Simulation summary

compound & symmetry & case & method & remark & result \\
\hline
aluminium & Fm-3m & randomly distributed substitutional Mo on Al sites, N_defects/N_sites = 5.8/100 & PBEsol & - & mass density 3.23 g/cm3; volume change relative to the perfect crystal with the same number of lattice sites (uncertainty at least 0.5 percentage points) -1.8 % \\
non-crystalline SiO2 with free OH at an areal density of 1.4 nm⁻² & - & etch step (*O)SiF3 + H2O(g) → *OH + SiF3(OH)(g) (H2O breaking the last Si-O back bond; once the site has reacted with 2 HF), Si center with bond distances of 1.56, 1.57 and 1.58 Å to F and 1.59 Å to O before reaction, 1.59 Å bond cleaved, 1.45 nm² simulation cell & transition-state theory on RPBE//r2SCAN+rVV10 & r2SCAN+rVV10 missed its lab check on barriers; a higher saddle may lie on the way; one patch of a glass that a learned potential made; one site of one small amorphous model; the surface is metastable, as it has a lower form & base-10 logarithm of the reaction rate in s⁻¹ per unoccupied site, starting from the gaseous reactant at 1 Torr and 25 °C -16.6; base-10 logarithm of the reaction rate in s⁻¹ per unoccupied site, starting from the gaseous reactant at 1 Torr and 250 °C -8.9; base-10 logarithm of the reaction rate in s⁻¹ per unoccupied site, starting from the gaseous reactant at 1 Torr and 600 °C -4.7 \\
F/a-Al2O3 at 7.2 F atoms nm⁻² & - & Pt atom (bonded to 8 C) of intact adsorbed Pt(MeCp)Me3, adsorbed at a surface density of 0.90 × 10¹⁴ per cm² & r2SCAN ΔSCF on r2SCAN+rVV10 geometries & its lab check passed, but had no case like this; one small patch, and a learned potential made the glass; the surface is metastable, as it has a lower form; its calibration, in a metal, may not carry over; less sure for a transition metal in a compound & Pt 4f7/2 core-level binding energy (CLBE, from the surface's pre-adsorption vacuum level, aligned to one measured peak) 79.82 eV \\
NiSi & Pnma & off-center O on Si's site & RPBE & not checked against measurements & E_f − E_f,min for O sites, Si-rich limit bounded by zero native defect formation energy 3.31 eV; formation energy relative to the most stable O site, at the midpoint of the chemical potential range 1.44 eV \\
W solute at the fcc Ir Σ7 (321)[-111] STGB & - & occupying Ir lattice sites, 1.21 solutes per nm² & PBEsol + Landauer transport & the same calculation in r2SCAN missed its lab check on pure metals' clean boundaries; the solute hardly binds there; the solute's site lies off the boundary plane; may not be converged & solute contribution to the specific grain boundary resistance 0.069 fΩ m²; resistance-area product 0.792 fΩ m²; mean electron reflectance 61.5 %; area-normalized Landauer conductance 0.7768 ×10¹⁵ S/m² \\
cubic boron monophosphide & - & boron-site manganese & DD-RSH-CAM & this method missed its lab check & upper limit of the stable charge-state range 1 e; minimum stable charge q_min -1 e \\
bismuth cluster (n = 4) on a bare RuO2(110) substrate & - & adsorbed without reacting with the surface & RPBE & the same calculation in r2SCAN+rVV10 missed its lab check; the slab's magnetism may be an artefact & total energy difference, heaped or upright configuration minus flat-lying configuration 0.20 eV \\
tetragonal SrTiO3(001) surface with TiO2 termination, bare to begin with, plus 5.0 adsorbed HF per nm² & - & lateral cell area of 1.21 nm² & r2SCAN+rVV10 & a rebuilt layer, which a real surface needn't reach; from a provisional projection & initial-state average ICOHP of the back bonds to O left unbroken, for surface Ti that gains 2 added F neighbours -4.86 eV; mean ICOHP of remaining titanium–oxygen back bonds after the modification at surface Ti attached to 2 added F -4.98 eV \\
cubic Y2O3 & Ia-3 & Fe migration by the interstitial mechanism, path: the lowest for long-range travel, charge +3 & PBEsol & the supercell may bias an open shell's anisotropy; not checked against measurements & lowest eigenvalue of the saddle-point elastic dipole tensor relative to the orientation-averaged ground state (positive for lattice expansion) -9.3 eV; intermediate principal value of the saddle-point elastic dipole tensor relative to the orientation-averaged ground state (positive = expansive) -0.1 eV; highest principal value of the activation elastic dipole tensor (saddle point minus orientation-averaged ground state, positive for expansion) 2.8 eV \\
SiF3-CH2F cluster (modelling a low-k film, as deposited or after a plasma) undergoing Si-C bond cleavage by HF in water & - & plus 3 explicit H2O, etchant conc. 1 M, proceeding associatively & ωB97M-V/SMD//B3LYP-D4 & this method missed its lab check & G_rel of the reactant complex (RC) at 25 °C, with the infinitely separated reactants set to zero 24.1 kJ/mol; Gibbs energy of the first transition state relative to the separated reactants (Si-F forms, Si-O forms and H transfer, 25 °C) 57.8 kJ/mol; ΔGIM relative to the sum of the isolated reactants (adduct intermediate, T = 25 °C) 18.8 kJ/mol; G(TS2) − ΣG(isolated reactants) for Si–C bond breaking with H transfer at 25 °C 118.6 kJ/mol; G_rel of the product complex (25 °C, reference: infinitely separated reactants) -106.9 kJ/mol \\
HfO2 + 12.5 at.% Y (cation basis), orthorhombic Pbca, antipolar, with 3.12% of O sites empty to balance the dopant charge & - & Hf28Y4O62 SQS supercell, one configuration, matched to the polar phase's (001) plane at +2% biaxial strain, own lowest-energy orientation & HSE06 on r2SCAN+rVV10 geometries & not checked against measurements & theoretical electronic band gap (counting any defect levels) 5.54 eV \\
non-crystalline In–Ga–Zn oxide with [In]:[Ga]:[Zn] = 3:1:2 & - & O atom (bonded to 2 In and 1 Ga; 3.99 Å from the defect) at interstitial H (charge -1; as a hydroxyl; nearest metals Ga at 2.3 Å, Zn at 2.6 Å, In at 2.7 Å, Ga at 2.8 Å and In at 2.8 Å) & r2SCAN & such values missed their lab check; a learned potential made the glass; it may ionize in a larger cell; metals trap two of the electrons, and in HSE06 such forms are almost never as stable as charge +1 & ¹⁷O QCC (C_Q) 4.01 MHz; electric field gradient asymmetry parameter 0.44 \\
Ir adatom on Au(100) & - & - & transition-state theory on RPBE with r2SCAN+rVV10's prefactor & the same calculation in r2SCAN+rVV10 missed its lab check on barriers; the adatom is metastable, as it's lower once it enters or rearranges the surface; functionals disagree on its spin; the prefactor is assumed, and may be tenfold off; only a scale, as the barrier is under 3 kT & rate per path of the adatom exchange mechanism with a surface-layer atom at 25 °C 2.9e+11 s⁻¹; rate per path of the adatom exchange mechanism with a surface-layer atom at 100 °C 4.8e+11 s⁻¹; rate per path of the adatom exchange mechanism with a surface-layer atom at 250 °C 8.5e+11 s⁻¹; rate per path of the adatom exchange mechanism with a surface-layer atom at 400 °C 1.2e+12 s⁻¹ \\
4H-SiC & P63mc & Al on C's site, on the hexagonal site of C, net spin 2 μB at charge +1 and 1 μB at charge 0 & r2SCAN & the same atoms are lower as another defect; the spin is unsure & mass-weighted lattice relaxation ΔQ between the +1 and 0 charge states 0.81 amu^½ Å; largest shift in atomic position between the relaxed +1 and 0 charge states 0.07 angstrom \\
InAs(110) (clean surface) & - & etch step *AsH + HF(g) → F (on 1 In) + *AsH-H (HF splitting its H-F bond; once the site has reacted with 1 HF), periodic slab with a lateral area of 1.57 nm² & RPBE//r2SCAN+rVV10 & not checked against measurements; the product is barely a minimum & product energy relative to the separated reactants 0.43 eV \\
CH adsorbed on Si-terminated IrSi(011) (axes b < a < c) with 7.6 Si per nm² adsorbed beforehand & - & simulation cell of 1.57 nm² in the surface plane & rev-vdW-DF2 & - & net charge of the adsorbed species by Bader analysis -1.87 e; change in work function due to adsorption -0.17 eV; largest harmonic frequency of the adsorbed species 3022 cm^-1 \\
bare Ge(100), with buckled dimers (p(2×2)) & - & reaction AlCl3 → AlCl2* + Cl* (dissociative adsorption), 1.28 nm² cell & transition-state theory on HSE06-D3(BJ)//r2SCAN+rVV10 & r2SCAN+rVV10 missed its lab check on barriers; the saddle may be that of another motion & log10 of the rate constant in s⁻¹ from the adsorbed state at 100 °C 6.0; log10 of the rate constant in s⁻¹ from the adsorbed state at 200 °C 7.4; log10 of the rate constant in s⁻¹ from the adsorbed state at 300 °C 8.4; log10 of the rate constant in s⁻¹ from the adsorbed state at 400 °C 9.0 \\
hydroxylated monoclinic HfO2(-111), with 2.3 terminal OH and 2.3 bridging OH per nm² & - & surface Hf atom (bonded to 6 O, and to F of the adsorbate; 1.5 Å below the adsorbate-free surface's top heavy atom) beside reacted SiMe3F (split into C3H9Si (on O) and F (on Hf)), coverage 0.76 per nm² & r2SCAN+rVV10 & other products may be lower & shortest Hf–O bond length 2.06 angstrom; length of the longest hafnium–oxygen bond 2.26 angstrom; Hf–F(ads) bond length 2.01 angstrom \\
amorphous indium zinc oxide with an atomic In:Zn ratio of 2:1 & - & O atom (bonded to 4 In; 3.40 Å from the defect) at an O vacancy holding one H (charge -1; as H on metal; the missing O was bonded to 3 In; nearest metals In at 1.7 Å, In at 2.3 Å, In at 2.5 Å, In at 3.0 Å and In at 3.0 Å) & HSE06 on r2SCAN geometries & such values missed their lab check; a learned potential made the glass; the structure isn't a minimum in HSE06; it may ionize in a larger cell; metals trap two of the electrons, and in HSE06 such forms are almost never as stable as charge +1 & ¹⁷O QCC (C_Q) 2.58 MHz \\
diffusion of the Si self-interstitial along the coincidence interface of B20 CoSi(001) with TiN(001) & - & matched at 4:9 surface cells, rotated by 0°, TiN strained by -2.4% and -2.4% & r2SCAN & this method missed its lab check; an idealized interface; the host has moments that may be an artifact; not relaxed in its magnetic state; the defect's lowest form includes an antisite, and might come apart; r2SCAN probably overstates its magnetism; the interface was relaxed in a higher electronic state & point-defect segregation energy from bulk CoSi (negative if exothermic) -4.59 eV \\
a-SiO2 between two Mo(110) contacts (1.8 extra O/nm²) & - & O atom (bonded to 1 Si at 1.66 Å and 3 Mo at 2.20 to 2.33 Å; 3.7 Å from the defect's centre; 1.7 Å into the amorphous SiO2 from the electrode's outer plane) at interstitial C (0.3 Å outside the electrode's outer plane) in a stack & PBEsol ΔSCF on r2SCAN geometries & atoms' shifts narrowly missed their lab check; one small model of the interface; the stack has a lower, rebuilt form & O 1s core-level shift relative to the same atom in the defect-free structure 0.74 eV; O 1s ΔBE, initial-state part (with defect minus without, same atom) 0.76 eV; screening part of the defect-induced O 1s core-level shift (same atom, with vs. without the defect) -0.02 eV \\
titanium(III) nitride & Fm-3m & vacancy-mediated scandium diffusion, on the Ti sublattice, in a pair with one Ti vacancy & r2SCAN & not checked against measurements & solute–vacancy binding enthalpy at 0 K (positive when the pair is bound) 0.02 eV \\
rutile magnesium difluoride & P42/mnm & magnesium-site bismuth & HSE06 & spin-orbit coupling matters here, and is left out; the host's gap may be too narrow & (+1/0) CTL above the VBM 6.90 eV; (+1/0) CTL below the CBM 2.56 eV; (0/-1) CTL above the VBM 8.12 eV; (0/-1) CTL below the CBM 1.35 eV; (-1/-2) CTL above the VBM 8.69 eV; (-1/-2) CTL below the CBM 0.78 eV \\
the sublimation 1/4 Zn4(C4H10NO)4(Me)4(s) → ZnC5H13NO(g) (C4H10NO has SMILES CCN([O-])CC) & - & molecular crystal, space group P21/c, 4 formula units per primitive cell & r2SCAN-D4//rev-vdW-DF2 & the same calculation in rev-vdW-DF2 missed its lab check on differences between like compounds & static sublimation energy without vibrational contributions 150.3 kJ/mol; estimated sublimation enthalpy ΔH_sub at 298 K (static ΔE_sub − 2RT) 145.3 kJ/mol \\
niobium(III) nitride & P-6m2 & interstitial gallium (Ga_i) diffusion & r2SCAN & - & net atomic charge of Ga from Bader analysis, lowest-energy state 0.37 e; Ga magnetic moment in the lowest-energy configuration 0 μB; relaxation volume Ω_rel of the lowest-energy state 17.5 Å³; minimum Ga-N distance in the ground state 1.87 angstrom; minimum Ga-Nb distance in the ground state 2.39 angstrom \\
gallium mononitride & - & calcium–lithium complex (Ca_Ga–Li_Ga), charge -2, spin 1/2, about Cs symmetry, nucleus: Ca with 5 N at 2.19 to 2.93 Å, part of the defect, 2.19 Å from the atom with the most spin & DD-PBE0 on HSE06 geometries & - & ⁴³Ca nuclear quadrupole coupling constant 1.91 MHz; spin-up minus spin-down electron count in the atom's Voronoi cell 0.043 electrons \\
O vacancy close to the GaN(0001)/Al2O3 interface & - & 1.7 Å into the amorphous Al2O3 from interface 2, the N face, (000-1), of GaN against Al2O3, total charge +1, reaction: H in the O vacancy → the vacancy + H on a nearby anion & r2SCAN & one path at one site in one model; not checked against measurements & Ea (forward) 3.22 eV; energy of the transition state relative to the final state 0.43 eV; energy of reaction (final minus initial state) 2.80 eV \\
Ti(CH3)Cp2 adsorbed on Si/Ti-terminated C54-TiSi2(131) (axes a < b < c) & - & - & rev-vdW-DF2 & an adsorbate's ring lies on the surface, and has nearly left its metal & Ti–H bond length in the adsorbate 2.07 angstrom \\
Si3H8 adsorbed on Si-terminated Mo3Si(110) precovered with 7.4 Br per nm² & - & 1.35 nm² cell & r2SCAN+rVV10//rev-vdW-DF2 & the same calculation in rev-vdW-DF2 missed its lab check on clean surfaces; it may split as it lands & E_ads (negative if bound) -0.40 eV \\
layered hexagonal (held flat) AlN with Mg on 16.7% of the cation sites and Ti on 16.7% of the cation sites & - & clamped to the wurtzite phase's (0001) plane at -1% biaxial strain, one quasi-random Al32Mg8Ti8N48 cell & HSE06 on r2SCAN+rVV10 geometries & not checked against measurements & relative energy with respect to the wurtzite film 326.4 meV per formula unit \\
amorphous indium zinc oxide with an atomic In:Zn ratio of 5:1 & - & In atom (bonded to 6 O; 2.60 Å from the defect) at interstitial H (charge -1; as a hydroxyl; nearest metals In at 2.6 Å, In at 2.8 Å, In at 2.8 Å, In at 2.8 Å and In at 2.8 Å) & r2SCAN & such values missed their lab check, which had only other elements; a learned potential made the glass; it may ionize in a larger cell; metals trap two of the electrons, and in HSE06 such forms are almost never as stable as charge +1; includes a lasting rearrangement of the glass; the sign means little, as η is near 1 & ¹¹⁵In quadrupolar coupling constant C_Q 215 MHz; electric field gradient asymmetry parameter 0.93 \\
Ta cluster with 3 atoms on Pt(111) & - & - & r2SCAN+rVV10 & this method missed its lab check; reactions weren't searched for, so a lower one may exist & energy of the surface-bond-breaking configuration relative to the lowest-energy intact configuration -4.02 eV \\